First-principles data

Calculations on Nb3TaVN5 (Cm) with rSCAN (remark: doubtful: it includes the strain energy of another functional's geometry) yield an enthalpy of mixing ΔH_mix from the Cm end members Nb₃V₂N₅ and Nb₃Ta₂N₅ of 7.933 meV/atom.